Simulation summary

## CCCC on the Sc/Si-terminated ScSi(010) surface (c < a < b setting)
rev-vdW-DF2 results
shortest bond from adsorbate C to surface Sc: 2.29 Å
longest C-C bond length within the adsorbate: 1.36 Å